AlInP2 [#115], beryllium-for-indium substitution, μ_i = μ_i(pure element) for every species; HSE06 (remark: not checked against measurements); formation energy ΔE_f with the Fermi level at the center of the bandgap: 0.23 eV; favored charge state for the Fermi level at the gap center: -1 e; formation energy at the VBM for charge state -1: 1.36 eV
cuprite copper(I) oxide, lead-for-copper substitution, μ_i = μ_i(pure element) for every species; r²SCAN with HSE06 band edges (remark: not converged with the cell's size; not checked against measurements); formation energy ΔE_f with the Fermi level at the center of the bandgap: 0.45 eV; favored charge state for the Fermi level at the gap center: 1 e
Al3N4Y [#8], lead-for-aluminum substitution, ordered compound, not a random alloy, Wyckoff site 2a, 4 × N at d_avg = 1.96 Å, Δμ_i = 0 for every element i (relative to the pure element); rev-vdW-DF2 with HSE06 band edges (remark: not checked against measurements); formation energy ΔE_f with the Fermi level at the center of the bandgap: 4.74 eV; favored charge state for the Fermi level at the gap center: 1 e
rhombohedral BaTiO3 [R3m], La on Ba's site, with the pure elements as reservoirs; rev-vdW-DF2 with HSE06 band edges (remark: not checked against measurements); formation energy ΔE_f with the Fermi level at the center of the bandgap: -2.14 eV; favored charge state for the Fermi level at the gap center: 1 e
galena (lead(II) sulfide), boron in an interstitial position, μ_i = μ_i(pure element) for every species; HSE06 (remark: a lower state may be missing; not checked against measurements); formation energy ΔE_f with the Fermi level at the center of the bandgap: 1.67 eV; favored charge state for the Fermi level at the gap center: 3 e; formation energy at the VBM for charge state +3: 0.46 eV; formation energy at the VBM for charge state +1: 2.01 eV
Aurivillius-phase SBT [#36], carbon-for-bismuth substitution, μ_i = μ_i(pure element) for every species; rev-vdW-DF2 with HSE06 band edges (remark: not checked against measurements); formation energy ΔE_f with the Fermi level at the center of the bandgap: 1.19 eV; favored charge state for the Fermi level at the gap center: 1 e
Pb2ZrTiO6 [R3m], As on O's site, on the 9b site with 1 Zr + 1 Ti + 1 Pb neighbours at a mean 2.19 Å, with the pure elements as reservoirs; rev-vdW-DF2 with HSE06 band edges (remark: not checked against measurements); formation energy ΔE_f with the Fermi level at the center of the bandgap: 5.97 eV; favored charge state for the Fermi level at the gap center: 5 e
Al3InP4 [#215], antimony-for-indium substitution, ordered alloy, chemical potentials referenced to the elemental phases; r²SCAN with HSE06 band edges (remark: not checked against measurements); formation energy ΔE_f with the Fermi level at the center of the bandgap: 2.26 eV; favored charge state for the Fermi level at the gap center: 1 e